Al1 O6 Sc3 [No. 146] was studied in DFT-PBEsol, where its median optical transition energy equals 8.082 eV.